Nb2RuCo3 (space group P63/mmc), (10-10) slab, thickness t = 12.4 Å by PET-OMat-S (machine-learned potential) → surface energy 2.4 J/m²
Cs2Rb2OAt2 (space group I4/mmm), (100) slab, thickness t = 14.2 Å by PBEsol → surface energy 0.2 J/m²
AgAl8 (space group I4/mmm), (110) slab, thickness t = 12.1 Å by PBEsol → surface energy 1.1 J/m²
LaAu4 (space group I4/mmm), (001) surface, 7.2 Å film by r2SCAN+SOC → surface energy 0.9 J/m²
CaNiGa4 (space group Pmma), (001) slab, thickness t = 6.8 Å by HSE06 (remark: doubtful: it includes the strain energy of another functional's geometry) → surface energy 0.8 J/m²
Mo3Cr (space group P4/mmm), (110) slab, thickness t = 8.7 Å by HSE06 (remark: doubtful: it includes the strain energy of another functional's geometry) → surface energy 3.3 J/m²
WRhNi6 (space group I4/mmm), (100) surface, 3.6 Å film by r2SCAN+SOC (remark: doubtful: it includes the strain energy of another functional's geometry) → surface energy 2.5 J/m²
Pb4SnSe4Te (space group R-3m), (11-20) surface, 4.3 Å film by PBEsol → surface energy 0.3 J/m²
CsCuF3 (space group P4/mbm), (100) slab, thickness t = 9.7 Å by r2SCAN (remark: doubtful) → surface energy 0.3 J/m²
ScZrIrAg (space group F-43m), (110) slab, thickness t = 7.0 Å by r2SCAN → surface energy 1.4 J/m²
Zr3Ni2Si4 (space group C2/m), (010) surface, 7.8 Å film by PBEsol → surface energy 2.2 J/m²
MgIrRhAl (space group F-43m), (110) surface, 8.5 Å film by r2SCAN → surface energy 2.2 J/m²
Ba2Ga3Si (space group P-6m2), (11-20) slab, thickness t = 4.3 Å by r2SCAN+SOC (remark: doubtful: it includes the strain energy of another functional's geometry) → surface energy 0.7 J/m²
In4GaAsSb4 (space group I-4m2), (100) surface, 6.7 Å film by r2SCAN → surface energy 0.5 J/m²
SrAgCu2Sb2 (space group P-3m1), (10-10) slab, thickness t = 11.4 Å by r2SCAN → surface energy 0.8 J/m²
KPdH (space group Cmcm), (100) slab, thickness t = 13.6 Å by vdW-DF2 (remark: doubtful: it includes the strain energy of another functional's geometry) → surface energy 0.4 J/m²
Ca2CdBi2 (space group Cmc21), (100) slab, thickness t = 7.1 Å by r2SCAN → surface energy 0.7 J/m²
WCo2Ni (space group I-4m2), (100) slab, thickness t = 7.1 Å by LDA (remark: doubtful: it includes the strain energy of another functional's geometry) → surface energy 3.6 J/m²
AuCu (space group I41/amd), (101) surface, 10.3 Å film by LDA (remark: doubtful: it includes the strain energy of another functional's geometry) → surface energy 1.8 J/m²
Cu8Si (space group I4/mmm), (100) slab, thickness t = 7.5 Å by PET-OMat-S (machine-learned potential) → surface energy 1.6 J/m²
Sc6Ir5Pt (space group Cmmm), (010) slab, thickness t = 13.3 Å by mBEEF (remark: doubtful: it includes the strain energy of another functional's geometry) → surface energy 2.1 J/m²
Mo3GeSi5 (space group Imm2), (010) slab, thickness t = 19.3 Å by PET-OMAD-S (machine-learned potential) → surface energy 2.7 J/m²
Y5Ag (space group P4/mmm), (110) slab, thickness t = 10.0 Å by SevenNet-0 (machine-learned potential) → surface energy 0.7 J/m²
Mg4Rh2PtAu (space group R-3m), (10-10) slab, thickness t = 3.8 Å by r2SCAN → surface energy 1.6 J/m²